Calculated properties

With r2SCAN+rVV10, we obtain for tetragonal MgTi<sub>4</sub>Co<sub>5</sub> (P4/mmm, tetragonal) a density of 6.37 g/cm³, an energy above competing phases of 12 meV/atom, a cohesive energy of 4.96 eV/atom and a states at Fermi level of 0.46 per eV per atom. Calculations on a (010) slab of orthorhombic CuPtAsS<sub>2</sub> (Cmc2<sub>1</sub>, orthorhombic) with DFT (r2SCAN) yield a work function of 4.68 eV. With hybrid DFT (HSE06), we obtain for monoclinic CuCdAlTe<sub>3</sub> (Cm, monoclinic) a volume of 30.0 Å³/atom. With DFT (r2SCAN), we obtain for a (100) slab of defect chalcopyrite cadmium indium telluride (I-4, tetragonal) a surface energy of 0.37 J/m2.